DFT results

| formula | case | theory | remark | adsorption energy for molecular (undissociated) adsorption, negative if favorable [eV] |
|---|---|---|---|---|
| SiOCH, modeled as methylated amorphous SiO2 with 2.8 Si-CH3 and 1.4 OH per nm² | bis(ethylcyclopentadienyl)ruthenium adsorbed on a full inhibitor layer of butanoic acid (bound by nPrCOOH + OH* → C4H7O2* + H2O; 0.7 per nm²), 1.45 nm² supercell | optB88-vdW//r2SCAN+rVV10 | not checked against measurements; one patch of a glass that a learned potential made; the slab may have a lower form | -0.91 |
| bare tungsten(110) | tetrakis(dimethylamido)hafnium adsorbed on a full inhibitor layer of aniline (bound by aniline → C6H6N* + ½ H2; 2.0 per nm²), less one molecule per cell,, 1.48 nm² supercell | optB88-vdW//r2SCAN+rVV10 | not checked against measurements | -2.17 |
| bare ruthenium(0001) | HfCl4 adsorbed on a full inhibitor layer of C6H6 (bound by C6H6 → C6H6*; 2.5 per nm²), 1.57 nm² supercell | optB88-vdW//r2SCAN+rVV10 | not checked against measurements | -0.60 |
| β-Si3N4(0001) with 6.0 OH and 6.0 NH per nm² | H2O adsorbed on a full inhibitor layer of bis(dimethylamino)dimethylsilane (bound by SiMe2(NMe2)2 + H* → SiC4H12N* + C2H7N; 2.0 per nm²), 1.50 nm² cell | HSE06-D3(BJ)//r2SCAN+rVV10 | r2SCAN+rVV10 missed its lab check on layers' densities and losses; the slab has a lower form | -0.37 |
| amorphous Al2O3 with 7.2 OH per nm² | Mo(CO)6 adsorbed on a full inhibitor layer of ethanol (bound by EtOH + OH* → C2H5O* + H2O; 5.4 per nm²), less one molecule per cell,, 1.11 nm² cell | HSE06-D3(BJ)//r2SCAN+rVV10 | not checked against measurements; one patch of a glass that a learned potential made; the slab has a lower form | -0.81 |
| bare copper(111) | MoCl5 adsorbed on a full inhibitor layer of 3-hexyne (bound by hexyne → C6H9* + ½ H2; 2.7 per nm²), less one molecule per cell,, 1.48 nm² supercell | r2SCAN+rVV10 | not checked against measurements; the inhibitors move aside, over an unknown barrier | -3.73 |
| amorphous HfO2 film surface with an areal OH density of 6.7/nm² | H2 adsorbed on a full inhibitor layer of ethanol (bound by EtOH + OH* → C2H5O* + H2O; 5.9 per nm²), 1.19 nm² supercell | optB88-vdW//r2SCAN+rVV10 | r2SCAN+rVV10 missed its lab check on layers' densities and losses; one patch of a glass that a learned potential made; the reference surface relaxed to a lower form | -0.14 |
| bare Mo(110) | bis(ethylbenzene)molybdenum adsorbed on a full inhibitor layer of pyridine (bound by pyridine → C5H4N* + ½ H2; 4.6 per nm²), less one molecule per cell,, 1.54 nm² cell | r2SCAN+rVV10 | not checked against measurements; a structure isn't fully relaxed | -0.71 |